When neutral P on the Fe site (P_Fe) in tetragonal CaFeIrP₂ (space group I4̄m2, No. 119) (supercell size: 25 atoms, reference: pure elements) is calculated with hybrid DFT (HSE06) (remark: doubtful: it includes the strain energy of another functional's geometry), the defect formation energy is 2.0 eV. We ran WC on neutral Sc on the K site (Sc_K) (site 1 of 2) in rhombohedral K₃ScCl₆ (space group R3̄, No. 148) (supercell size: 30 atoms, reference: pure elements) (remark: doubtful: it includes the strain energy of another functional's geometry) and found that its defect formation energy is 2.2 eV. When the neutral C interstitial (Cᵢ) in rhombohedral Y₃N₂ (space group R3̄m, No. 166) (nitrogen-rich, 35 atoms/cell) is calculated with r2SCAN-L (remark: doubtful: it includes the strain energy of another functional's geometry), the defect formation energy is -1.0 eV. We ran DFT (r2SCAN) on neutral Sc on the Y site (Sc_Y) in trigonal YSc₂Al₃N₆ (space group P3̄m1, No. 164) (supercell size: 48 atoms, reference: pure elements) and found that its defect formation energy is -1.2 eV. We ran DFT (r2SCAN) on neutral As on the P site (As_P) in tetragonal La₂Pd₂PAsO₂ (space group P4mm, No. 99) (supercell size: 32 atoms, reference: pure elements) and found that its defect formation energy is 0.1 eV. We ran DFT (r2SCAN) on a neutral Sr vacancy (V_Sr) in tetragonal SrRh₂Ga₂ (space group I4/mmm, No. 139) (supercell size: 25 atoms, reference: pure elements) and found that its defect formation energy is 3.8 eV. When neutral Rh on the Pd site (Rh_Pd) (site 3 of 7) in orthorhombic RhPd₁₄Ag (space group Amm2, No. 38) (supercell size: 48 atoms, reference: pure elements) is calculated with r2SCAN+D3(BJ) (remark: doubtful: it includes the strain energy of another functional's geometry), the defect formation energy is 0.2 eV. When a neutral N vacancy (site 1 of 3) in GaAlBN3 (space group Cmc21) (24-atom cell, from the pure elements) is calculated with hybrid DFT (HSE06) (remark: doubtful: it includes the strain energy of another functional's geometry), the defect formation energy is 4.9 eV.